r2SCAN gives an O atom (bonded to 1 Ga and 3 Zn; 3.43 Å from the defect) at interstitial H (charge -1; as H on metal; nearest metals Zn at 1.7 Å, In at 1.9 Å, Zn at 2.6 Å, Zn at 3.4 Å and Ga at 3.4 Å) in InGaZnO4 with an amorphous structure (remark: not checked against measurements; a learned potential made the glass; usually not the lowest form at this charge; without the cell's charged background, about 0.2 eV higher per unit of positive charge; with the core hole its sign may differ) an initial-state O 1s binding-energy shift (relative to its element's mean in the defect-free film) of 0.23 eV and an initial-state O 1s binding-energy shift (relative to the same atom without the defect) of 0.17 eV.